CmSbBr6 (C2) by r2SCAN+rVV10 → in-plane effective mass of holes 2.1 m_0, density-of-states mass m_d* for holes 2.6 m_0, valence-band effective DOS at room temperature 1e+20 cm⁻³, VB1–VB2 splitting in the spin channel of the VBM 0.58 eV, absolute VBM↑–VBM↓ separation 0.06 eV
PuPbTl2Cl8 (P2/m) by r2SCAN+rVV10 → in-plane effective mass of holes 1.9 m_0, density-of-states mass m_d* for holes 2.2 m_0, valence-band effective DOS at room temperature 8.3e+19 cm⁻³, VB1–VB2 splitting in the spin channel of the VBM 0.06 eV, absolute VBM↑–VBM↓ separation 0.16 eV
VMn5O12 (C2/m) by r2SCAN+U+rVV10 → in-plane effective mass of holes 7.6 m_0, density-of-states mass m_d* for holes 12 m_0, valence-band effective DOS at room temperature 9.8e+20 cm⁻³, VB1–VB2 splitting in the spin channel of the VBM 0.88 eV, absolute VBM↑–VBM↓ separation 1.12 eV
monoclinic chromium(III) chloride by r2SCAN+U+rVV10 → in-plane effective mass of holes 3.3 m_0, density-of-states mass m_d* for holes 2.8 m_0, valence-band effective DOS at room temperature 1.2e+20 cm⁻³, VB1–VB2 splitting in the spin channel of the VBM 0.07 eV, absolute VBM↑–VBM↓ separation 0.47 eV
silver(II) nitrate (Ag(NO3)2) (P2_1/c) by r2SCAN+rVV10 → in-plane effective mass of holes 2.4 m_0, density-of-states mass m_d* for holes 2.4 m_0, valence-band effective DOS at room temperature 9.1e+19 cm⁻³, VB1–VB2 splitting in the spin channel of the VBM 0.39 eV, absolute VBM↑–VBM↓ separation 0.52 eV
C18H12F4MnN2O6 (P-1) by r2SCAN+rVV10 → in-plane effective mass of holes 20 m_0, density-of-states mass m_d* for holes 12 m_0, valence-band effective DOS at room temperature 1e+21 cm⁻³, VB1–VB2 splitting in the spin channel of the VBM 0.18 eV, absolute VBM↑–VBM↓ separation 1.80 eV
C14H28CoNa2O20 (P-1) by r2SCAN+U+rVV10 → in-plane effective mass of holes 5.1 m_0, density-of-states mass m_d* for holes 5.6 m_0, valence-band effective DOS at room temperature 3.3e+20 cm⁻³, VB1–VB2 splitting in the spin channel of the VBM 0.10 eV, absolute VBM↑–VBM↓ separation 0.04 eV
RbNpI4 (P-1) by r2SCAN+rVV10 → in-plane effective mass of holes 4.8 m_0, density-of-states mass m_d* for holes 3.0 m_0, valence-band effective DOS at room temperature 1.3e+20 cm⁻³, VB1–VB2 splitting in the spin channel of the VBM 0.10 eV, absolute VBM↑–VBM↓ separation 0.95 eV